First-principles data

tetragonal ZrSiO4 [I4_1/amd], C_Zr
functional: DD-RSH-CAM
shortest C–O bond length, q = -3: 1.25 Å
distance of the C atom from the lattice site, charge -3: 1.44 Å